Computed values

We ran r²SCAN on orthorhombic Sc$_{5}$Sn in #65 and found that its width of the hyperbolic frequency range is 0.00 eV and its average imaginary part of the interband relative permittivity (800–2500 nm) is 35.
We ran r²SCAN on monoclinic Zr$_{4}$Co$_{2}$Al$_{5}$ in #10 and found that its largest magnetic moment from the spin density integrated over an atomic sphere is 0.98 Bohr magnetons.
When monoclinic LaPd$_{3}$Si$_{2}$ in #12 is calculated with r²SCAN, the G is 51.7 GPa, the Young modulus is 137 GPa, the Poisson ratio (ν) is 0.33, the crystallographic density D$_{x}$ is 8.05 g cm⁻³, the bulk modulus of elasticity is 133 GPa and the elastic anisotropy index Aᵁ is 0.36.
We ran r²SCAN on tetragonal Cu$_{5}$Au$_{2}$Ge in #139 and found that its unscreened free-electron (Drude) plasma energy is 7.37 eV, its smallest principal Drude plasma energy ħω_p is 7.03 eV, its energy of the lowest plasmon mode is 12.86 eV, its Q$_{LSP}$ (−ε′/ε″) at 633 nm is 0.97, its solar absorptivity of the opaque material is 27 % and its visible transmittance T$_{vis}$ at a film thickness of 10 nm is 34 %.